First-principles data

[r2SCAN+rVV10] Sc5Te4Se4 (space group R3m): volume per atom = 26.8 Å³/atom
[r2SCAN] tetragonal NiIr2ZnGaGe2 (space group P4/nmm): mass per unit volume = 11.93 g/cm3, energy above the convex hull of competing phases = 151 meV per atom, cohesive energy per atom = 4.64 eV atom⁻¹, electronic DOS g(E_F) = 0.51 per eV per atom